the reaction Sc(MeCp)3(g) + 3 Al(CH3CH(CH2)CH3)3(g) → Al3Sc(s) + 3 cyclo[C(CH2)CHCHCHCH](g) + 9 CH3C(CH2)CH3(g) + 6 H2(g) was studied in RPBE//rev-vdW-DF2 (remark: this method missed its lab check, putting depositions too far uphill), where its electronic reaction energy ΔE<sub>r</sub> equals 8.45 eV, its Gibbs reaction energy at 200 °C, all gases at 1 bar each equals -3.08 eV, its Gibbs reaction energy at 300 °C, all gases at 1 bar each equals -5.10 eV and its Gibbs reaction energy at 400 °C, all gases at 1 bar each equals -7.13 eV.
Within PBEsol on rescaled r2SCAN geometries (VASP), Si on C's site at the quadruple Shockley stacking fault (4,4) on (0001) in SiC (P63mc) (4H polytype, Zhdanov numbers counted towards the Si face, charge 0, relative to its cubic site in the bulk) (remark: not checked against measurements) is found to have a segregation energy in a hexagonally stacked layer 0.9 Å from the fault centre towards the cation face of 0.030 eV and a relative energy of the site in a cubic-stacked layer 1.6 Å from the fault centre towards the anion-terminated face of 0.008 eV.
Within r2SCAN+rVV10, (0001)-oriented wurtzite Al<sub>0.67</sub>Sc<sub>0.33</sub>N between shorted (111)-oriented palladium electrodes (8 cation planes thick, ordered alloy with zigzag chains of the rarer cation, fcc Pd strained to fit the film, abrupt single-domain model, planes counted from the interface that the polarization points away from) (remark: not checked against measurements) is found to have an out-of-plane polar cation–anion displacement in cation layer 1 of 0.43 angstrom, an out-of-plane polar cation–anion displacement in cation layer 2 of 0.49 angstrom, an out-of-plane polar cation–anion displacement in cation layer 3 of 0.49 angstrom, an out-of-plane polar cation–anion displacement in cation layer 4 of 0.49 angstrom, an out-of-plane polar cation–anion displacement in cation layer 5 of 0.49 angstrom and an out-of-plane polar cation–anion displacement in cation layer 6 of 0.49 angstrom.
Within rev-vdW-DF2, Ru(C2H4)F4(a) → RuF4(a) + C2H4(a) on the ruthenium (0001) surface is found to have a Ru-C separation at the saddle point for the dissociating bond of 2.99 angstrom, a magnitude of the imaginary frequency at the transition state in the rigid-slab approximation of 57 1/cm, a net Bader charge on the adsorbate in the activated complex of -1.38 e and a ZPE difference between transition state and initial state of -0.11 eV.
Within r2SCAN meta-GGA, an interstitial H atom in wurtzite GaN (P6<sub>3</sub>mc) (charge +1, C3v symmetry, local vibrational mode: the highest of 2, mainly a stretch of N-H) is found to have a mode kinetic energy fraction on the defect H of 0.94, a fractional contribution to the kinetic energy of the mode from one nitrogen atom located 1.01 Å from the defect hydrogen of 0.06 and a polar angle θ of the displacement relative to c (defect H) of 0 degrees.
gaseous C6F6⁻ (doublet, anion of: hexafluorobenzene) was studied in ωB97X-D3(BJ), where its vibrational zero-point energy equals 1.310 eV.
Within r2SCAN+rVV10, the reaction InCH3(g) → InCH3* (adsorption of a growth species) on adsorbate-free AlN(11-20) (1.07 nm² cell) is found to have a change in the cell's outward dipole (with the molecule adsorbed, from the slab before adsorption) of 0.19 e Å.
One CO molecule in amorphous silicon oxycarbide with 9% C and no H (modelled as Si42C10O64) (at one cell's lowest site, centred 3.19 Å from the nearest atom of the undisturbed glass, closest contact C to O 3.03 Å, at rest) was studied in r2SCAN+rVV10 (remark: the glass is a bond-switching model; for the intact gas, which may also react with the glass), where its highest harmonic frequency from the guest-only partial Hessian equals 2190 1/cm, its 2nd highest guest harmonic frequency in the frozen-host approximation equals 170 1/cm, its harmonic wavenumber ν̃ of the 3rd highest guest mode in a rigid glass matrix equals 100 1/cm, its 4th largest harmonic wavenumber of the guest species with the host immobilized equals 60 1/cm, its 5th largest harmonic wavenumber of the guest species with the host immobilized equals 50 1/cm and its 6th largest harmonic wavenumber of the guest species with the host immobilized equals 30 1/cm.
Cleavage through a sheet of P on Si sites in the (100) plane of Si (Fd-3m) (1.69 P per nm² or 1 per 4 primitive cells of the plane, neutral cell, cut between atomic planes 1.36 Å apart) was studied in r2SCAN meta-GGA, where its maximum local magnetic moment at a rigid opening of 1.4 Å equals 0.06 μB, its maximum local magnetic moment at a rigid opening of 2.2 Å equals 0.13 μB and its max. atomic magnetic moment (rigid cleavage, fully separated) equals 0.22 μB.
Within transition-state theory on ωB97M-V//r2SCAN+rVV10, the reaction [C4H4N]* + HfCp(NMe2)3 → NMe2* + [C4H4N]Hf(C5H5)(NMe2)2 (HfCp(NMe2)3 = (cyclopentadienyl)tris(dimethylamido)hafnium) at a full inhibitor layer of pyrrole (bound by pyrrole + OH* → C4H4N* + H2O; 3.3 per nm²), less one molecule per cell, on a-HfO<sub>2</sub> with an OH site density of 6.7 sites/nm² (1.19 nm² cell, gas at 10 Pa) (remark: not checked against measurements; from a constrained structure, not a true saddle; one patch of a glass that a learned potential made; with estimated vibrations) is found to have a log₁₀ of the net reaction rate per surface site (s⁻¹) at 150 °C, side reactions ignored of -2.5, a log₁₀ of the net reaction rate per surface site (s⁻¹) at 250 °C, side reactions ignored of -1.8 and a log₁₀ of the net reaction rate per surface site (s⁻¹) at 350 °C, side reactions ignored of -2.2.
the gas-phase ion-pair process e⁻ + GeF<sub>2</sub>(NH<sub>2</sub>)<sub>2</sub> → GeF<sub>2</sub>(NH<sub>2</sub>)⁺ + NH<sub>2</sub>⁻ + e⁻ was studied in PBE0-D3(BJ)//ωB97X-D3(BJ) (remark: not checked against measurements), where its thermochemical threshold at 0 K equals 11.66 eV.
Within GGA-PBEsol, Mo_4 cluster on the clean distorted cubic TaN(100) surface (lowest heaped or upright form) (remark: a soft, vacancy-free slab, unlike the real crystal) is found to have a shortest Mo-Mo internuclear distance in the cluster of 2.34 angstrom, a shortest distance to a surface N atom of 1.99 angstrom, a q<sub>B</sub>(cluster) of 0.37 e, a total Hirshfeld spin moment of the cluster of 0.0 μB and an adhesion energy from a single-point free-cluster reference at the supported geometry (positive if bound) of 8.81 eV.
Within r2SCAN with half a core hole, an O atom (neighbours Zn at 1.96 Å (which has 4 O), Zn at 2.02 Å (4 O), In at 2.09 Å (4 O), Zn at 2.10 Å (4 O); 2.3 Å from the defect) at an O vacancy (charge 0; the missing O was bonded to 2 In and 2 Zn; nearest metals Zn at 2.1 Å, In at 2.3 Å, Zn at 2.3 Å, In at 2.5 Å and Zn at 2.9 Å) in amorphous In-Ga-Zn oxide (In:Ga:Zn = 5:1:6) (1 eV broadening, energy scale calibrated to ZnO's measured peak) (remark: such values missed their lab check; a learned potential made the glass; it may ionize in a larger cell) is found to have an oxygen K-edge photoabsorption onset (defined by σ reaching 0.25 Mb) of 530.81 eV, a center of mass of the O K-edge XAS spectrum between 528 and 548 eV of 538.49 eV, an energy position of peak 1 of 3 in the O K-edge X-ray absorption near-edge structure of 534.1 eV, an O K-edge XAS peak position (peak 2 of 3) of 538.0 eV and an energy of the 3rd of 3 absorption maxima at the oxygen K edge of 542.7 eV.
The reaction [C6H5N]H* + MoCp2H2 → [C6H5N]MoH(C5H5)2* + H2 (MoCp2H2 = bis(cyclopentadienyl)dihydridomolybdenum) at a full inhibitor layer of aniline (bound by aniline → C6H6N* + ½ H2; 4.5 per nm²), less one molecule per cell, on bare TiN(100) (1.78 nm² cell) was studied in optB88-vdW//r2SCAN+rVV10 (remark: not checked against measurements; other bonds change too), where its ΔE<sub>rxn</sub> (separated reactants → adsorbed products) equals 1.06 eV and its ΔE<sub>rxn</sub> (separated reactants → separated products) equals 1.01 eV.
Within B3LYP-D4/C-PCM, the aqueous cleavage of the Si-O bond of SiF3-OSO2OH (a cluster model of SiO2 in sulfuric acid) by water (helped by H3PO4) (3 further explicit waters, etchant at 1 mol/L, associative path) (remark: this method missed its lab check; a lower path may exist) is found to have a G(top) − G(bottom) at 25 °C for the two points that set the ωB97M-V barrier of 48.4 kJ/mol.
an isolated pair of neutral Mn and Cu atoms (lowest electronic state found, head-on collision, by centre-of-mass energy) was studied in scalar-relativistic Hartree-Fock (remark: not checked against measurements), where its internuclear separation at closest approach for E = 1 eV equals 2.092 angstrom, its internuclear separation at closest approach for E = 3 eV equals 1.839 angstrom, its internuclear separation at closest approach for E = 10 eV equals 1.523 angstrom, its internuclear separation at closest approach for E = 30 eV equals 1.248 angstrom, its internuclear separation at closest approach for E = 100 eV equals 0.957 angstrom and its internuclear separation at closest approach for E = 300 eV equals 0.725 angstrom.
the gas-phase dissociative electron attachment e⁻ + NbS2 → NbS⁻ + S was studied in r2SCAN-D4//ωB97X-D3(BJ) (remark: not checked against measurements; a ground state's spin is unsure), where its thermochemical threshold at 0 K equals 4.04 eV.
Within r2SCAN-D4//ωB97M-V, the gas-phase reaction Mo(NtBu)2(OtBu)2 → Mo(NtBu)2(OH)(OtBu) + Me2C=CH2 (remark: not checked against measurements) is found to have a one-step enthalpic barrier at 298 K of 200.9 kJ/mol.
Within PBE0-D3(BJ)//ωB97X-D3(BJ), the gas-phase electron-impact dissociative ionization NbCl + e⁻ → Cl⁺ + Nb + 2e⁻ (remark: not checked against measurements) is found to have a thermochemical threshold at 0 K of 17.43 eV.
Within a collision-limit estimate on ωB97M-V//PBE0-D3(BJ), the gas-phase reaction Sc(NCO)3 → Sc(NCO)2 + NCO (remark: not checked against measurements) is found to have an upper-limit estimate of log10(k<sub>∞</sub> / s⁻¹) at T = 200 °C of -36.4, an upper-limit estimate of log10(k<sub>∞</sub> / s⁻¹) at T = 300 °C of -26.8 and an upper-limit estimate of log10(k<sub>∞</sub> / s⁻¹) at T = 400 °C of -20.0.
Si substituting for Ru at the metastable form of the coincidence interface of RuAl(110) with O-terminated α-quartz SiO2(0001) (one solute atom per 1.26 nm², matched at 10:6 surface cells, rotated by 0°, SiO2 strained by 1.1% and -1%) was studied in GGA-PBEsol (remark: not checked against measurements; an idealized interface, with no sites tried inside the SiO2; the partner has distorted; the clean interface may be only metastable; the interface was relaxed in a higher electronic state), where its energy of the solute at its most stable segregation site minus that on a substitutional site in bulk RuAl equals -3.10 eV.
Within r2SCAN meta-GGA, S segregated at the Σ3 (112)[1-10] symmetric tilt grain boundary in fcc Cu (substituting on the most open Cu site, one solute atom per 0.63 nm²) (remark: this method missed its lab check) is found to have a solute segregation energy, referenced to a substitutional site in bulk Cu (negative values favour segregation) of -0.24 eV.
a rearranged form of fluorinated monoclinic ZrO2(-111), with F, after adsorbing 6.0 HF per nm² (1.33 nm² cell) was studied in HSE06//r2SCAN+rVV10 (remark: a rebuilt layer, which a real surface needn't reach), where its ΔV<sub>vac</sub> relative to the unmodified surface, referenced to the bulk-like potential in the slab interior equals -0.36 eV.
gaseous LaBr2 (name: lanthanum dibromide) was studied in B2GP-PLYP-D3(BJ)//ωB97X-D3(BJ), where its VIE equals 6.01 eV.
Al(Me-amd)(C<sub>2</sub>H<sub>5</sub>)<sub>2</sub> adsorbed on Al/Co-terminated CoAl(110) (Me-amd: N,N'-dimethylacetamidinate) was studied in detailed balance with unit sticking on r2SCAN+rVV10//rev-vdW-DF2 (remark: the same calculation in rev-vdW-DF2 missed its lab check on binding energies; the slab's lower magnetic state isn't used), where its desorption rate constant at 200 °C, log10(k/s⁻¹) equals -1.7, its desorption rate constant at 300 °C, log10(k/s⁻¹) equals 2.3 and its desorption rate constant at 400 °C, log10(k/s⁻¹) equals 5.1.
the gas-phase dissociative electron attachment e⁻ + Mo(CO)2(NH3) → Mo(CO)(NH3)⁻ + CO was studied in CCSD(T)//ωB97X-D3(BJ) (remark: not checked against measurements; some of this molecule's thresholds have a large triples correction; a ground state's spin is unsure), where its thermochemical threshold at 0 K equals 1.26 eV.
B at the Si position in TiSi<sub>2</sub> (Cmcm) (the 4c Si site whose nearest neighbor is Si at 2.38 Å) was studied in PBEsol + defect scattering theory (remark: not checked against measurements), where its Δρ<sub>0</sub>,avg/c in the dilute limit equals 3.54 μΩ cm per at.%.
OSiO/RhAl(110) with mixed Al/Rh termination was studied in optB88-vdW//rev-vdW-DF2 (remark: the same calculation in rev-vdW-DF2 missed its lab check), where its formation energy E<sub>f</sub> with respect to gaseous H<sub>2</sub>O, SiH<sub>4</sub> and H<sub>2</sub> equals -2.69 eV.
the aqueous equilibrium [Fe(H2O)6]²⁺ + C3H2O4²⁻ ⇌ [Fe(C3H2O4)(H2O)4] + 2 H2O (ligand, in any protonation state: malonate) was studied in ωB97M-V/C-PCM//B3LYP-D4 with no outer waters (remark: the same calculation in ωB97M-V/SMD missed its lab check), where its log K for binding at 25 °C equals 19.0.
Within r2SCAN meta-GGA, wurtzite ZnO with La on 12.5% of the cation sites and compensating vacancies on 6.25% of the cation sites (stress-free, one quasi-random Zn39La6O48 cell, single domain) (remark: not checked against measurements) is found to have a C<sub>11</sub> of 155 GPa, a C<sub>12</sub> of 103 GPa, a C<sub>13</sub> of 88 GPa, a C<sub>33</sub> of 167 GPa and a C<sub>44</sub> of 33 GPa.
Within r2SCAN meta-GGA, a Zn atom (bonded to 4 O; 2.93 Å from the defect) at interstitial H (charge -1; as H on metal; nearest metals Zn at 1.7 Å, In at 1.8 Å, Zn at 2.9 Å, Ga at 3.2 Å and In at 3.4 Å) in amorphous InGaZnO4 (cooled at 270 K/ps) (remark: such values missed their lab check; a learned potential made the glass; usually not the lowest form at this charge; includes a lasting rearrangement of the glass) is found to have a ⁶⁷Zn C_Q of 13.3 MHz and an asymmetry parameter η of the electric field gradient tensor of 0.75.
cubic SiC (3C, F-43m) with 3.7% of the carbon atoms replaced by gallium (1.8×10²¹ cm⁻³) (periodic array of neutral dopants, at the undoped r2SCAN lattice, no spin-orbit coupling) was studied in LAK on r2SCAN geometries (remark: not checked against measurements; the valence band edge is ill-defined), where its theoretical mean energy of the second-lowest minority-spin impurity band in the gap (above the valence band edge) equals 1.43 eV, its theoretical bottom of the second-lowest minority-spin impurity band in the gap (above the valence band edge) equals 1.08 eV, its theoretical top of the second-lowest minority-spin impurity band in the gap (above the valence band edge) equals 1.81 eV, its filling of the second-lowest minority-spin impurity band in the gap equals 54 %, its share on Ga of the second-lowest minority-spin impurity band in the gap equals 31 % and its weight of the second-lowest minority-spin in-gap impurity band on the atoms neighboring Ga equals 26 %.